Neutral Cu$_{i}$ in HfZr$_3$O$_8$ (P-42m) (supercell of 24 atoms) was studied in DFT (PBEsol), where its largest shift of a host atom equals 0.182 Å. Within r2SCAN+D3(BJ), C$_{N}$ (next to 4 Si) in GeSi$_5$N$_8$ (R-3m) (on 1 of 16 sublattice sites) is found to have a largest spin moment on one atom of 0.341 μB. A free-standing 2D crystal of InGaTe$_2$ (P6$_3$mc) (1L nanosheet) was studied in r2SCAN+D3(BJ)-ATM (remark: doubtful), where its ionization energy equals 5.5 eV. The (001) surface of Ti3CN2 (I4/mmm) (6.4 Å film) was studied in PET-OMAD-S (machine-learned potential), where its surface energy equals 1.3 J/m2. the L12 LaTl$_3$ (111) surface (thickness t = 8.3 Å) was studied in DFT (PBEsol), where its surface energy equals 0.7 J/m2. Within DFT (PBE), the (100) surface of PdSe2 (Pa-3) (12.4 Å film) (remark: doubtful: it includes the strain energy of another functional's geometry) is found to have a surface energy of 0.1 J/m2. Bi substituting for Ti in delta-TiH2 (Fm-3m) (1 in 8) was studied in DFT (PBE), where its lattice constant a equals 4.558 Å, its mean distance from the doped site to its 8 nearest neighbours equals 2.477 Å and its change in volume per atom equals 9.478 %. Lu substituting for Sc in ScSbO4 (I-4) (1 in 8) was studied in DFT (PBE), where its calculated widest gap near the Fermi level equals 3.719 eV and its calculated gap between filled and empty levels equals 3.719 eV. the CsKBr$_2$ (11-20) surface (R-3m) (thickness t = 7.5 Å) was studied in DFT (PBE), where its electron affinity equals 1.7 eV. Within optB86b-vdW, the rutile SnO$_2$ (001) surface (thickness t = 4.9 Å) is found to have an ionization energy of 6.4 eV. In the lab, SnO2 (P42/mnm) shows an ionisation energy of 7.9 eV (valence band maximum relative to vacuum). Neutral Si$_{W}$ in tetragonal WSi$_2$ (I4/mmm) (W-rich chemical potentials, 27 atoms per supercell, biaxial ε$_∥$ = -3.6% in (001)) was studied in DFT (PBEsol), where its formation energy equals 5.2 eV. Within PET-MAD-S 1.6 (machine-learned potential), 1T-TiSe$_2$ (P-3m1) (remark: doubtful: it includes the strain energy of another functional's geometry) is found to have a formation energy of -1.3 eV/atom. Neutral Nb$_{Si}$ (site 4 of 4) in TiNbSi$_4$ (Amm2) (supercell of 30 atoms) was studied in DFT (PBEsol), where its mean outward shift of the defect site's first shell of neighbours equals 0.072 Å and its largest shift of a host atom equals 0.165 Å. Within DFT-LDA, the In$_2$Ga$_2$AlP$_5$ (11-20) surface (R3m) (thickness t = 4.0 Å) is found to have an electron affinity of 3.8 eV. Neutral Si$_{S}$ in GeSiS$_4$ (I-4) (pure-element reservoirs, 30-atom supercell) was studied in PET-MAD-S 1.6 (machine-learned potential), where its formation energy equals 3.2 eV. the InTiAs$_2$ (11-20) surface (P3m1) (thickness t = 6.3 Å) was studied in DFT (PBEsol), where its electron affinity equals 4.8 eV.